Formula, Symmetry, System, Functional, Result
KNiCl₃ (potassium nickel trichloride), "Pm-3m, no. 221", keeping the KHgCl₃ lattice, PBEsol+SOC, "near-Fermi-level density of states (DOS, window half-width ≈ 0.2 eV) 0.496 states/eV per atom; maximum local spin moment 1.474 μB; max. abs. orbital moment on a single atom 0.246 μB"
BaMg2La, Fm-3m, on the lattice of CaMg2La, v2-sregTM, "near-Fermi-level density of states (DOS, window half-width ≈ 0.2 eV) 1.066 states/eV per atom; Fermi velocity averaged over the Fermi surface 3.518 10⁵ m/s"
Ti₂TaSe₂Te₄, "P3m1, no. 156", -, r²SCAN-L, "near-Fermi-level density of states (DOS, window half-width ≈ 0.2 eV) 0.676 states/eV per atom"
Ti₅MoRh₄, "P4/mmm, no. 123", -, WC, "near-Fermi-level density of states (DOS, window half-width ≈ 0.2 eV) 0.903 states/eV per atom"
Zr5Au3, P4/mmm, -, HSE06, "near-Fermi-level density of states (DOS, window half-width ≈ 0.2 eV) 0.575 states/eV per atom"
La₃Cu₂Cd₄, "C2/m, no. 12", -, r2SCAN, "near-Fermi-level density of states (DOS, window half-width ≈ 0.2 eV) 0.737 states/eV per atom"
CoPt₃, "P4/mmm, no. 123", -, PBEsol, "near-Fermi-level density of states (DOS, window half-width ≈ 0.2 eV) 1.145 states/eV per atom; Fermi velocity averaged over the Fermi surface 3.786 10⁵ m/s; spin polarization near E_F -16.96 %; Hill-averaged shear modulus G_H 102.7 GPa; aggregate Young's modulus Y (VRH) 273.3 GPa; single-crystal elastic constant C11 469.3 GPa"
Tl2PBi, I-42d, -, PBEsol, "near-Fermi-level density of states (DOS, window half-width ≈ 0.2 eV) 0.126 states/eV per atom"